Computed values

amorphous SiO₂ with a surface OH concentration of 4.1 per nm², reaction O-H* + (O)2SiHCl* → (O)3SiH* + HCl (later ligand exchange; following O-H* + SiHCl3 → O-SiHCl2* + HCl and then O-H* + O-SiHCl2* → (O)2SiHCl* + HCl; the grafted Si is bonded to two O of the surface), 1.45 nm² cell; transition-state theory on rev-vdW-DF2//r²SCAN+rVV10 (remark: r2SCAN+rVV10 missed its lab check on barriers; may be largely strain; one patch of a glass that a learned potential made); log10 of k in 1/s for the activated step at a temperature of 100 °C -13.0; log10 of k in 1/s for the activated step at a temperature of 200 °C -7.7; log10 of k in 1/s for the activated step at a temperature of 300 °C -4.2; log10 of k in 1/s for the activated step at a temperature of 400 °C -1.7
otherwise hydrogen-covered (110) surface of silicon, reaction Si3H8(g) → Si3H7* + H* (dissociative adsorption) at two bonded surface atoms (bare Si and bare Si), 1.25 nm² cell; transition-state theory on HSE06-D3(BJ)//r²SCAN+rVV10 with a ωB97M-V cluster correction (remark: r2SCAN+rVV10 missed its lab check on barriers); log10 of the first-order rate constant in s⁻¹ for barrier crossing from the adsorbed state at 800 °C 9.6; log10 of the first-order rate constant in s⁻¹ for barrier crossing from the adsorbed state at 1000 °C 10.0
otherwise clean Si₀.₅Ge₀.₅(001)(2×1) of an unrelaxed epilayer lattice-locked to silicon, −2.0% biaxial strain, reaction SiCl2* → SiCl* + Cl* (decomposition of an adsorbed fragment; the group's Cl moves to a surface Si atom that is two bonds from its site) bridging the two atoms of one dimer (Si and Si), 2.36 nm² cell; transition-state theory on HSE06-D3(BJ)//r²SCAN+rVV10 (remark: r2SCAN+rVV10 missed its lab check on barriers; one random arrangement of the alloy); log10 of k in 1/s for the activated step at a temperature of 400 °C 7.9; log10 of k in 1/s for the activated step at a temperature of 600 °C 9.0; log10 of k in 1/s for the activated step at a temperature of 800 °C 9.6; log10 of k in 1/s for the activated step at a temperature of 1000 °C 10.1